First-principles data

In2Al2Cu4La3 in Fmm2, no. 42
functional: DFT (r2SCAN)
remark: doubtful: it includes the strain energy of another functional's geometry
ΔE_mix vs. I-43m La3Cu4Al4 and I-43m La3Cu4In4: 3.382 meV per atom